Calculated properties

Y3Ru3Zn8 in Immm
functional: r2SCAN meta-GGA
electrons per atom (filled shells, Y 4d): 2.6
band centre from the Fermi level (filled shells, Y 4d): -2.26 eV
electrons per atom (filled shells, Ru 4d): 7.6
band centre from the Fermi level (filled shells, Ru 4d): -2.33 eV
electrons per atom (filled shells, Zn 3d): 9.9
band centre from the Fermi level (filled shells, Zn 3d): -7.40 eV

Ti3MoSn2 in Cmmm
functional: r2SCAN meta-GGA
electrons per atom (filled shells, Sn 5p): 3.0
band centre from the Fermi level (filled shells, Sn 5p): -3.42 eV

C10H18I2O4Sn in C2/c, #15
functional: r2SCAN+rVV10
electrons per atom (filled shells, Sn 5s): 1.2
band centre from the valence band top (filled shells, Sn 5s): -6.62 eV
electrons per atom (filled shells, Sn 5p): 1.7
band centre from the valence band top (filled shells, Sn 5p): -3.87 eV
electrons per atom (filled shells, H 1s): 0.7
band centre from the valence band top (filled shells, H 1s): -5.37 eV

SrBi2PtO6 in R3, #146
functional: r2SCAN meta-GGA
electrons per atom (filled shells, O 2p): 5.0
band centre from the valence band top (filled shells, O 2p): -3.30 eV

Bi2MgMnO6 in P21/c, #14
functional: r2SCAN+U
electrons per atom (filled shells, Bi 6s): 1.8
band centre from the valence band top (filled shells, Bi 6s): -8.67 eV
electrons per atom (filled shells, Bi 6p): 1.3
band centre from the valence band top (filled shells, Bi 6p): -4.21 eV
electrons per atom (filled shells, Mn 3d): 4.8
band centre from the valence band top (filled shells, Mn 3d): -4.47 eV

V6GaP in Pm-3
functional: r2SCAN meta-GGA
electrons per atom (filled shells, P 3p): 3.8
band centre from the Fermi level (filled shells, P 3p): -4.84 eV

Zr3RhGa5 in P-62m, #189
functional: r2SCAN meta-GGA
electrons per atom (filled shells, Ga 4p): 2.3
band centre from the Fermi level (filled shells, Ga 4p): -3.69 eV

Ca4Cu3Si in Pmm2, #25
functional: r2SCAN meta-GGA
electrons per atom (filled shells, Cu 3d): 9.8
band centre from the Fermi level (filled shells, Cu 3d): -3.12 eV
electrons per atom (filled shells, Si 3p): 4.1
band centre from the Fermi level (filled shells, Si 3p): -2.06 eV